DFT results

Compound; System; Theory; Remark; Result
free pair of neutral molybdenum and platinum atoms; lowest state found, E(AB) − E(A) − E(B); scalar-relativistic r2SCAN; "not checked against measurements; lacks spin-orbit coupling, which matters here"; "interaction energy (1.1 Å apart) 149.3 eV; interaction energy (1.2 Å apart) 91.44 eV; interaction energy (1.3 Å apart) 55.65 eV; interaction energy (1.4 Å apart) 33.21 eV; interaction energy (1.5 Å apart) 19.15 eV; interaction energy (1.6 Å apart) 10.44 eV"
isolated neutral Nb–Nb atom pair; lowest state found, E(AB) − E(A) − E(B); scalar-relativistic Hartree-Fock; not checked against measurements; "interaction energy (0.7 Å apart) 830.8 eV; interaction energy (0.8 Å apart) 511.6 eV; interaction energy (0.9 Å apart) 312.5 eV; interaction energy (1 Å apart) 190.0 eV; interaction energy (1.1 Å apart) 116.3 eV; interaction energy (1.2 Å apart) 71.60 eV"
free pair of neutral selenium and rhenium atoms; lowest state found, E(AB) − E(A) − E(B); scalar-relativistic LDA; "not checked against measurements; lacks spin-orbit coupling, which matters here"; "interaction energy (1 Å apart) 194.8 eV; interaction energy (1.1 Å apart) 121.8 eV; interaction energy (1.2 Å apart) 76.38 eV; interaction energy (1.3 Å apart) 47.03 eV; interaction energy (1.4 Å apart) 27.57 eV; interaction energy (1.5 Å apart) 15.04 eV"
free pair of neutral potassium and hafnium atoms; lowest state found, E(AB) − E(A) − E(B); scalar-relativistic PBE0; not checked against measurements; "interaction energy (0.3 Å apart) 7891.7 eV; interaction energy (0.35 Å apart) 5260.4 eV; interaction energy (0.4 Å apart) 3623.6 eV; interaction energy (0.45 Å apart) 2536.0 eV; interaction energy (0.5 Å apart) 1810.6 eV; interaction energy (0.6 Å apart) 991.8 eV"
free pair of neutral hydrogen and lead atoms; lowest state found, E(AB) − E(A) − E(B); scalar-relativistic CCSD(T); not checked against measurements; "interaction energy (0.3 Å apart) 557.2 eV; interaction energy (0.35 Å apart) 386.8 eV; interaction energy (0.4 Å apart) 275.2 eV"
free pair of neutral boron and chromium atoms; lowest state found, E(AB) − E(A) − E(B); scalar-relativistic CCSD(T); not checked against measurements; "interaction energy (1.4 Å apart) 1.522 eV; interaction energy (1.5 Å apart) 0.460 eV; interaction energy (1.6 Å apart) -0.117 eV"
free pair of neutral sodium and potassium atoms; lowest state found, E(AB) − E(A) − E(B); scalar-relativistic CCSD(T); not checked against measurements; "interaction energy (0.4 Å apart) 1008.3 eV; interaction energy (0.45 Å apart) 752.2 eV; interaction energy (0.5 Å apart) 555.4 eV; interaction energy (0.6 Å apart) 314.0 eV; interaction energy (0.7 Å apart) 190.4 eV; interaction energy (0.8 Å apart) 123.7 eV"
free pair of neutral phosphorus and germanium atoms; lowest state found, E(AB) − E(A) − E(B); scalar-relativistic LDA; not checked against measurements; "interaction energy (1.8 Å apart) -3.469 eV; interaction energy (2 Å apart) -4.343 eV"
an isolated pair of neutral Ge and I atoms; lowest electronic state found, relative to the separate atoms; scalar-relativistic MP2; not checked against measurements; "interaction energy (1.4 Å apart) 35.74 eV; interaction energy (1.5 Å apart) 23.19 eV; interaction energy (1.6 Å apart) 14.49 eV; interaction energy (1.8 Å apart) 4.339 eV; interaction energy (2 Å apart) -0.366 eV; interaction energy (2.2 Å apart) -2.369 eV"
free pair of neutral chlorine and zinc atoms; lowest state found, E(AB) − E(A) − E(B); scalar-relativistic ωB97M-V; not checked against measurements; "interaction energy (1.8 Å apart) -0.958 eV; interaction energy (2 Å apart) -2.046 eV"
free pair of neutral aluminum and bromine atoms; lowest state found, E(AB) − E(A) − E(B); scalar-relativistic PBE0; not checked against measurements; "interaction energy (0.5 Å apart) 938.2 eV; interaction energy (0.6 Å apart) 540.8 eV; interaction energy (0.7 Å apart) 314.8 eV; interaction energy (0.8 Å apart) 193.0 eV; interaction energy (0.9 Å apart) 124.9 eV; interaction energy (1 Å apart) 83.77 eV"
free pair of neutral potassium and yttrium atoms; lowest state found, E(AB) − E(A) − E(B); scalar-relativistic MP2; not checked against measurements; "interaction energy (1.5 Å apart) 24.03 eV; interaction energy (1.6 Å apart) 17.27 eV; interaction energy (1.8 Å apart) 9.069 eV; interaction energy (2 Å apart) 4.980 eV; interaction energy (2.2 Å apart) 2.982 eV; interaction energy (2.4 Å apart) 1.862 eV"